Q: What does mBJ give for MgZnIn$_4$O$_8$ (magnesium zinc indium oxide) (F$\bar{4}$3m)?
A: The mean electron mass is 0.34 electron masses.

Q: What does GGA-PBEsol give for AlGa$_2$SbAs$_2$ (Cm)?
A: The mean electron mass is 0.04 electron masses.

Q: What does GFN1-xTB (tight binding) give for TiSi$_5$C$_6$ (R3) (remark: doubtful)?
A: The mean electron mass is 8.77 electron masses.

Task: estimate the SCAN result for cubic barium metatitanate (Pm$\bar{3}$m) (under biaxial strain of +2.4% in the (001) plane, other dimensions fixed).
Answer: mean electron mass 0.68 electron masses
Experimentally, unstrained BaTiO3 (phase not stated) has an electron mass of 10 m_e (smallest effective mass, slightly oxygen-deficient).

Q: What does GGA-PBE give for dilithium carbonate (Li$_2$CO$_3$) (P6$_3$/m)?
A: The mean electron mass is 1.25 electron masses.

Task: estimate the LDA result for Zn$_2$SO$_4$ (P2/c) ((001)-plane biaxial strain: -0.75%).
Answer: mean electron mass 0.39 electron masses

Q: What does rSCAN give for YScGaN$_3$ (yttrium scandium gallium nitride) (Imm2)?
A: The mean electron mass is 0.39 electron masses.

Task: estimate the rSCAN result for Al$_2$CS (P3m1).
Answer: mean electron mass 0.39 electron masses

Task: estimate the GGA-PBE result for YSc$_2$InN$_4$ (yttrium scandium indium nitride) (Cccm).
Answer: mean electron mass 0.28 electron masses

Q: What does PBE+D3(BJ)+U give for ZnSnO$_2$ (zinc tin oxide) (P4mm) (remark: doubtful)?
A: The mean electron mass is 0.54 electron masses.

Q: What does LDA give for InAl$_3$O$_6$ (indium aluminum oxide) (Cm)?
A: The mean electron mass is 0.35 electron masses.

Q: What does optB88-vdW give for SnGeO$_2$ (Cmc2$_1$) (at p = 4.5 GPa)?
A: The mean electron mass is 0.28 electron masses.

Task: estimate the GGA-PBEsol result for YGa2N3 (Cm).
Answer: mean electron mass 0.17 electron masses

Q: What does r²SCAN give for Y$_3$ScO$_6$ (yttrium scandium oxide) (P3m1) (same cell size and shape as La$_3$ScO$_6$)?
A: The mean electron mass is 1.28 electron masses.

Q: What does LDA give for YSc$_4$InN$_6$ (yttrium scandium indium nitride) (Cm) ([010] axis strained uniaxially by -1.5%)?
A: The mean electron mass is 0.26 electron masses.

Task: estimate the vdW-DF result for Si2N2O (Cmc21).
Answer: mean electron mass 0.59 electron masses